- GeSiO4 [Pmmm, no. 47], Ge_{Si}^0 (site 1 of 2), pure-element reservoirs, 36-atom supercell: GGA-PBEsol (remark: doubtful) energy of formation 2.99 eV
- Ga3AlAs3Sb [Pm, no. 6], Sb_{Ga}^0 (next to 4 As), pure-element reservoirs, 32-atom supercell: r²SCAN (remark: doubtful: it includes the strain energy of another functional's geometry) energy of formation 2.13 eV
- Ge3SSeTe [P3m1], neutral Ge-on-S antisite, 24-atom cell, from the pure elements: GGA-PBEsol energy of formation 1.34 eV
- YPbPSe [P4/mmm, no. 123], P_{Se}^0, pure-element reservoirs, 32-atom supercell: PET-OMAD-S (machine-learned potential) energy of formation 0.92 eV
- NbWAlC [P-6m2, no. 187], V_{W}^0, pure-element reservoirs, 32-atom supercell: GGA-PBE energy of formation 1.19 eV
- wurtzite boron phosphide, Cu_{i}^0, P-rich environment, 36 atoms per supercell: MS2 (remark: doubtful: it includes the strain energy of another functional's geometry) energy of formation 5.28 eV
- MgZnO2 [Cm, no. 8], V_{O}^0 (site 3 of 6), pure-element reservoirs, 36-atom supercell: MACE-MPA-0 (machine-learned potential) energy of formation 4.69 eV
- BiAgSeTe [R3m, no. 160], Te_{Ag}^0, pure-element reservoirs, 28-atom supercell: GGA-PBE energy of formation 1.26 eV
- HfTiSe2Te2 [P3m1], neutral Ti-on-Hf antisite, 24-atom cell, from the pure elements: LDA (remark: doubtful: it includes the strain energy of another functional's geometry) energy of formation 0.48 eV
- Cu2NF [P-4m2], neutral N vacancy, 32-atom cell, from the pure elements: GGA-PBE energy of formation -1.56 eV
- Al2B3N5 [R3m, no. 160], V_{Al}^0 (site 2 of 2), pure-element reservoirs, 40-atom supercell: GGA-PBEsol energy of formation 7.40 eV
- NbN [I41md], neutral Nb vacancy, 36-atom cell, N-rich: MACE-MPA-0 (machine-learned potential) energy of formation 0.10 eV